Ta3W2B12 (space group R-3m)
functional: DFT (r2SCAN)
magnetic moment: 0.00 μ_B/atom

nickel tantalate (space group Pbcn, #60)
functional: r²SCAN+U
ρ_calc: 8.54 g/cm³
signed distance to the hull of all other phases (positive above): 9 meV/atom

LiFe3AlSi3N8 (space group P-4, #81), double counting: fixed, bands: r2scan, kelvin: 600
functional: r²SCAN+DMFT at 600 K with a fixed double counting, paramagnetic, with an assumed rate for phonons
electrical resistivity at 600 K from dynamical mean-field theory: 1096 uOhm cm
thermopower S (DMFT, PM phase, 600 K): 8 μV/K

lead(IV) oxide (space group Fm-3m, #225)
functional: DFT (r2SCAN)
formation energy: -0.83 eV per atom
experimental value: PbO2 (β, P42/mnm): formation enthalpy = -66.12 kcal/mol, or -0.9557 eV/atom (298 K)

Nd2B5C3 (space group Amm2, #38)
functional: DFT (r2SCAN)
volume per atom: 11.5 A^3/atom

Cs2CdGeSe4 (space group C2/c, #15), (001) surface
functional: r²SCAN+rVV10
surface energy: 0.25 J/m²

RbCu2VTe4 (space group Ama2)
functional: DFT (r2SCAN)
magnetic moment: 0.00 μ_B/atom

ScAl3(BO3)4 (space group R32, #155)
functional: r²SCAN+rVV10
magnetic moment: 0.00 μ_B/atom